First-principles data

According to r2SCAN meta-GGA, BaTaO3 (Pm-3m) (remark: the crystal is unstable) has an energy released on reaction with solid Cu of 0.77 eV per Cu atom.